Q: What does r²SCAN+rVV10 give for the reaction AsH3(g) + CH3* → AsH2* + CH4(g) (exchange with a surface group; the molecule's H atom bonds to the surface group's C atom, and the rest of the molecule stays on the surface) at a surface Ga atom on (110)-oriented GaP surface, otherwise free of adsorbates (next to one H-capped P atom, supercell area 1.25 nm²) (remark: charges from the smooth valence density)?
A: The AIM charge of the reacting Ga atom in the transition structure is 0.98 e, the AIM charge of the reacting C atom in the transition structure is -0.52 e, the AIM charge of the reacting As atom in the transition structure is 0.30 e and the AIM charge of the reacting H atom in the transition structure is 0.18 e.

Q: What does r²SCAN+rVV10 give for the reaction AsH3(g) → AsH2* + H* (dissociative adsorption; AsH2 goes to the Ga atom and H to the As atom) at two bonded surface atoms (bare Ga and bare As) on pristine GaAs(110) surface with −1.5% strain applied in the surface plane (1.31 nm² surface cell)?
A: The Bader partial charge of the reacting gallium atom at the transition state is 0.74 e and the Bader partial charge of the reacting hydrogen atom at the transition state is -0.15 e.